DFT results

crystal & symmetry & system & functional & Seebeck coefficient at 300 K (doping 1e+18 per cm³) [μV/K] & Seebeck coefficient at 300 K (doping 1e+19 per cm³) [μV/K] & Seebeck coefficient at 300 K (doping 1e+20 per cm³) [μV/K] & Seebeck coefficient at 300 K (doping 1e+21 per cm³) [μV/K] \\
\hline
Mg1 O3 Pt1 & #161 & holes & HSE06 + spin-orbit coupling & 690 & 492 & 296 & 121 \\
langasite-type BNGS & - & conduction electrons & r2SCAN + spin-orbit coupling & -604 & -408 & -224 & -73 \\